According to GGA-PBEsol, the (001) surface plane of monoclinic TiAl4 in C2/m (10.2 Å thick) has a DOS near E_F (about ±0.2 eV) of 0.645 states/eV per atom. At the GGA-PBEsol level, the (010) surface plane of orthorhombic GeSi7 in Cmm2 (H-terminated 4.7 Å slab) shows an ionisation energy of 5.07 eV. At the GGA-PBEsol level, a sheet of InGaTe2 shows an ionisation energy of 5.44 eV. At the r2SCAN meta-GGA level, a N(O) center (next to 1 Cd, 1 Mg and 2 Zn) in orthorhombic MgCdZnO3 in Cmc2_1 (doped with 16.7% nitrogen) shows a net magnetic moment of the simulation cell (spin only) of 1 μB and a maximum site-projected spin moment of 0.295 μB.